At the LAK on r2SCAN geometries level, an O atom (bonded to 1 In and 3 Zn; 3.79 Å from the defect) at an O vacancy holding one H (charge -1; as H on metal; the missing O was bonded to 4 Zn; nearest metals Zn at 1.1 Å, Zn at 1.6 Å, Zn at 2.2 Å, Zn at 3.2 Å and Zn at 3.3 Å) in amorphous In-Ga-Zn oxide (In:Ga:Zn = 1:1:4) (remark: such values missed their lab check; a learned potential made the glass; metals trap two of the electrons, and in HSE06 such forms are almost never as stable as charge +1; includes a lasting rearrangement of the glass) shows a ¹⁷O quadrupolar coupling constant C_Q of -1.09 MHz.
At the HSE06 on r2SCAN geometries level, an O atom (bonded to 5 Zn; 2.62 Å from the defect) at interstitial H (charge -1; as H on metal; nearest metals Zn at 1.6 Å, In at 2.1 Å, Zn at 2.6 Å, Zn at 3.2 Å and Zn at 3.2 Å) in amorphous ternary oxide containing indium and zinc in a mole ratio of 1 to 5 (remark: such values missed their lab check; a learned potential made the glass; usually not the lowest form at this charge) shows a ¹⁷O quadrupolar coupling constant C_Q of 2.55 MHz.
At the PBEsol (partly with r2SCAN force constants) + T-matrix and Boltzmann transport level, the iron interstitial in bixbyite In2O3 (Ia-3, cubic) (defect charge +2, spin moment 4 μ_B, concentration 1·10²⁰ cm⁻³, neglecting scattering by free electrons and holes) (remark: the same calculation in r2SCAN missed its lab check on dopants that give free carriers; the defect's scattering is probably a little low; leaves out scattering by the defect's spin or reorientation; may not be converged in the phonon mesh; rough, as an atom is too loosely held to be harmonic) shows a reduction in lattice thermal conductivity at 300 K of 42 % and an added lattice thermal resistivity Δ(1/κ_L) at 300 K of 56 m K/kW.
At the HSE06-D3(BJ)//r2SCAN+rVV10 level, the etch step (*Si)2(*SiCl)Si• + CH3F(g) → (*Si)2(*SiCl)SiF + CH3(g) (the dangling bond taking F from CH3F) on Si(100)-2×1 with the dangling bond of every dimer atom saturated by one Cl (computational cell spanning 1.18 nm² in the surface plane) (remark: not checked against measurements) shows a binding energy of the reactant to the surface (negative if bound) of -0.20 eV, a ΔE_rxn with reactants and products at infinite separation of -0.73 eV, a reaction energy ΔE_r (free reactants to adsorbed products, desorption excluded) of -0.84 eV and an energy required to desorb the volatile reaction product of 0.11 eV.
At the harmonic transition-state theory on r2SCAN+rVV10//rev-vdW-DF2 level, the elementary step SiH3SiH2* + * → SiH3* + SiH2* on Mo(321) (remark: the same calculation in rev-vdW-DF2 missed its lab check on barriers; the barrier may be far too high, as the path may not begin at the reactant's lowest pose) shows a lg(k_rev/s⁻¹) at 300 °C, site-normalised, unit coverages of -6.0.
According to DFT-r2SCAN, La_Si in an amorphous-SiO2 stack between W(110) electrodes carrying 1.8×10¹⁴ additional O per cm² (amorphous SiO2 region, 9.5 Å away from the last atomic plane of the electrode at interface 1, bonded to 4×O, 8.8×10¹³ cm⁻²) (remark: one site in one model; a lone defect's would differ; not checked against measurements) has a formation energy at the electrode's Fermi level (against double hcp La and Si) of 0.30 eV.
At the DFT-PBEsol level, B-doped zinc-blende Ga0.75Sc0.25N (2.08% of cations replaced) (stress-free, Ga35Sc12BN48 SQS supercell, one configuration) (remark: not checked against measurements) shows an a lattice parameter of 4.566 Å.
At the DFT-HSE06 level, interstitial Pt in 4H-SiC (P63mc) (net spin 0 μB at charge +2 and 1 μB at charge +1) shows a (+2/+1) level relative to the valence band maximum of 0.69 eV and a (+2/+1) level's depth below the conduction band minimum of 2.45 eV.